First-principles data

r2SCAN predicts that cobalt monoboride (CoB) (Pnma) (+3% biaxial strain in the (010) plane) has a first-shell B bond distance (max.) of 2.156 Å and a lattice strain perpendicular to the (010) planes of -2.608 %.
PET-MAD-S 1.6+D3(BJ) (machine-learned potential) gives Ba2ZrSnO6 (Fm-3m) (remark: without LO-TO splitting) a maximum zone-center phonon frequency (no LO-TO splitting) of 783 cm^-1.